Computed values

| Crystal | Symmetry | System | Functional | Result |
|---|---|---|---|---|
| orthorhombic ordered Mo0.5W0.5Co2Ni | Cmmm, No. 65 | ε_biax = -1.2% in the (010) plane | r2SCAN | longest distance from Mo to its first shell of neighbours 2.521 Å; strain normal to the (010) plane 1.318 % |
| NbWMoSe6 | Cm | at 1 GPa | r2SCAN+D3(BJ) | longest distance from Mo to its first shell of neighbours 2.540 Å; change in volume -2.126 % |
| orthorhombic MoRh2Pt | Pmm2, No. 25 | under uniaxial strain of +2.25% in the [010] direction | r2SCAN | longest distance from Mo to its first shell of neighbours 2.767 Å; mean transverse strain -0.661 % |
| BaSe2Mo2O11 | Cmc21 | +0.75% biaxial strain in the (010) plane | PBEsol | longest distance from Mo to its first shell of neighbours 2.220 Å; strain normal to the (010) plane -0.962 % |
| orthorhombic Ta3MoSe8 | Imm2, No. 44 | under uniaxial strain of +1% in the [100] direction | r2SCAN+D3(BJ) | longest distance from Mo to its first shell of neighbours 2.559 Å; mean transverse strain -0.206 % |
| wolframite-type NiMoO4 | P2/c | -2% biaxial strain in the (001) plane | HSE06 | longest distance from Mo to its first shell of neighbours 2.123 Å; strain normal to the (001) plane 1.571 % |
| monoclinic Mo3SSe5 | Cm, No. 8 | ε_biax = -1.5% in the (001) plane | r2SCAN+D3(BJ) | longest distance from Mo to its first shell of neighbours 2.536 Å; strain normal to the (001) plane 0.486 % |
| B19 MoRh | Pmma | - | r2SCAN | longest distance from Mo to its first shell of neighbours 2.778 Å |
| orthorhombic MoP2 | Cmc21, No. 36 | ε_biax = +0.8% in the (001) plane | r2SCAN | longest distance from Mo to its first shell of neighbours 2.527 Å; strain normal to the (001) plane -0.524 % |
| MoCo5 | Cmmm | +3% biaxial strain in the (100) plane | r2SCAN | longest distance from Mo to its first shell of neighbours 2.651 Å; strain normal to the (100) plane -3.855 % |
| monoclinic La2Mo4O15 | P21/c, No. 14 | ε_biax = +1% in the (001) plane | r2SCAN | longest distance from Mo to its first shell of neighbours 1.819 Å; strain normal to the (001) plane -0.770 % |
| monoclinic ordered W0.75Mo0.25SeTe | Cm, No. 8 | under uniaxial strain of -1% in the [100] direction | r2SCAN+D3(BJ) | longest distance from Mo to its first shell of neighbours 2.711 Å; mean transverse strain 0.075 % |
| Nb4Mo8IrRh3 | Cm | -1.5% biaxial strain in the (001) plane | r2SCAN | longest distance from Mo to its first shell of neighbours 3.180 Å; strain normal to the (001) plane 1.018 % |